Computed values

- LiYTe2 (space group #156): PBEsol elastic constant C13 17.63 GPa, elastic constant C33 47.63 GPa, elastic constant C44 1.07 GPa, Poisson's ratio (Hill average) 0.390